Computed values

Formula; Symmetry; Theory; Photon energy hν at the 1 per micron onset of direct absorption [eV]; Computed optical absorption onset relative to Eg [eV]; Photon energy hν at the 10 per micron onset of direct absorption [eV]; Direct absorption coefficient at 589 nm [per μm]; Ideal solar cell efficiency for a 0.5 μm thick absorber with direct absorption only [%]
Br6GaK2Y; R3; r2SCAN+rVV10 shifted to the HSE06 gap; 4.13; 0.07; 4.29; 0.00; 0.0
BaClMoO4; C2/m; r2SCAN+rVV10 shifted to the HSE06 gap; 4.27; 0.23; 6.26; 0.00; 0.0